DFT results

At the r²SCAN level, an interstitial C atom (C_i) in InAlP2 in P-4m2, No. 115 (remark: this charge state isn't settled) shows a distance from the C atom to its nearest neighbour, P (charge 0) of 1.71 Å.